Simulation summary

When a neutral carbon vacancy (site 3 of 3) in Si2CGe (space group Pmm2, orthorhombic) (32-atom cell, μi = μi(pure element)) is calculated with PBEsol (remark: doubtful), the energy of formation is 1.38 eV. We ran r²SCAN on a neutral Ga-on-In antisite (site 2 of 2) in In2GaAlP4 (space group R3m) (32-atom cell, from the pure elements) and found that its energy of formation is -0.32 eV. We ran PBEsol on a neutral aluminum vacancy (next to 3 Ag and 9 Al) in AgAl6 (space group C2/m, monoclinic) (28-atom simulation cell, Al-rich chemical potentials) (remark: doubtful) and found that its energy of formation is 0.65 eV. We ran WC on a neutral sulfur vacancy (site 2 of 2) in lithium orthothioborate (Li3BS3) (space group Pnma, orthorhombic) (28-atom cell, μi = μi(pure element)) (remark: doubtful: it includes the strain energy of another functional's geometry) and found that its energy of formation is 3.87 eV. We ran PET-OMat-S (machine-learned potential) on a neutral S vacancy (site 5 of 5) in CdZn5S5Se (space group P3m1) (36-atom cell, from the pure elements) and found that its energy of formation is 1.93 eV. When a neutral copper vacancy (site 2 of 2) in CZTS (Cu2ZnSnS4) (space group I-4, tetragonal) (32-atom cell, μi = μi(pure element)) is calculated with PBEsol, the energy of formation is 0.85 eV. We ran r²SCAN on a neutral oxygen vacancy (site 2 of 2) in ordered In1.5Ga0.5O3 (space group R3, rhombohedral) (40-atom cell, μi = μi(pure element)) (remark: doubtful: it includes the strain energy of another functional's geometry) and found that its energy of formation is 4.57 eV. When a neutral gallium vacancy (site 2 of 2) in 3R-gallium selenide (28-atom supercell at -1% equibiaxial strain parallel to (0001), Ga-rich growth conditions) is calculated with PBE+D3(BJ), the energy of formation is 2.39 eV. We ran PBE on a neutral manganese vacancy in InMnO3 (space group P63/mmc, hexagonal) (30-atom cell, μi = μi(pure element)) (remark: not the ground state; doubtful: it includes the strain energy of another functional's geometry) and found that its energy of formation is 3.13 eV. When a neutral Mg vacancy in MgAl2 (space group P-3m1) (27-atom cell, Al-rich) is calculated with r²SCAN (remark: doubtful: it includes the strain energy of another functional's geometry), the energy of formation is 0.88 eV. We ran PBE on a neutral carbon vacancy (site 3 of 3) in LiBC5 (space group Amm2, orthorhombic) (28-atom cell, μi = μi(pure element)) and found that its energy of formation is 5.54 eV. When a neutral phosphorus vacancy in nickel phosphorus trisulfide (NiPS3) (space group C2/m, monoclinic) (30-atom cell, μi = μi(pure element)) is calculated with PET-OMat-S (machine-learned potential) (remark: doubtful: it includes the strain energy of another functional's geometry), the energy of formation is 0.55 eV. We ran RPBE on a neutral gallium vacancy (site 4 of 4) in ordered In0.2Ga0.8N (space group R3m, rhombohedral) (30-atom cell, μi = μi(pure element)) (remark: doubtful: it includes the strain energy of another functional's geometry) and found that its energy of formation is 6.51 eV. We ran PBE on a neutral nitrogen vacancy (site 4 of 4) in Ti5Nb2N7 (space group C2/m, monoclinic) (42-atom cell, μi = μi(pure element)) and found that its energy of formation is 2.10 eV. We ran PBEsol on neutral antisite tin on the tellurium sublattice (site 1 of 2) in Pb4SnS2Te3 (space group C2/m, monoclinic) (30-atom cell, μi = μi(pure element)) (remark: doubtful: the cell's symmetry or starting geometry may have kept it from a lower structure) and found that its energy of formation is 1.93 eV. We ran r²SCAN on a neutral zirconium vacancy in reidite (zirconium silicate) (space group I41/a, tetragonal) (24-atom cell, μi = μi(pure element)) and found that its energy of formation is 18.03 eV. We ran r2SCAN+rVV10 on neutral antisite sulfur on the selenium sublattice (next to 3 Ti) in TiMoS2Se2 (space group P3m1, trigonal) (24-atom cell, μi = μi(pure element)) and found that its energy of formation is -0.45 eV. When a neutral gallium vacancy (site 1 of 3) in ordered Ga0.5Al0.5N (space group Cm, monoclinic) (24-atom cell, μi = μi(pure element)) is calculated with PBE+D3 (remark: doubtful: it includes the strain energy of another functional's geometry), the energy of formation is 7.24 eV. We ran PET-OMat-S (machine-learned potential) on a neutral silicon vacancy (site 2 of 5) in Sn3Ge4Si5 (space group P3m1, trigonal) (36-atom cell, μi = μi(pure element)) and found that its energy of formation is 1.04 eV. We ran PBEsol on the neutral zirconium self-interstitial in HfZr2TiO8 (space group I-4, tetragonal) (24-atom cell, μi = μi(pure element)) (remark: doubtful) and found that its energy of formation is 1.85 eV. When a neutral Li interstitial in Ga4C (space group R-3m) (30-atom cell, Ga-rich) is calculated with PBEsol (remark: doubtful: it includes the strain energy of another functional's geometry), the energy of formation is -1.18 eV. We ran SevenNet-l3i5 (machine-learned potential) on a neutral bismuth vacancy (next to 1 Ga and 3 In) in InGa2Bi3 (space group P3m1, trigonal) (24-atom cell, μi = μi(pure element)) and found that its energy of formation is 1.15 eV. When a neutral phosphorus vacancy in GaAlPSb (space group R3m, rhombohedral) (28-atom cell, μi = μi(pure element)) is calculated with MACE-MPA-0 (machine-learned potential), the energy of formation is 2.23 eV. When a neutral phosphorus vacancy in MnP-type tungsten phosphide (space group Pnma, orthorhombic) (32-atom simulation cell, P-rich chemical potentials) is calculated with r²SCAN (remark: doubtful: it includes the strain energy of another functional's geometry), the energy of formation is 3.28 eV.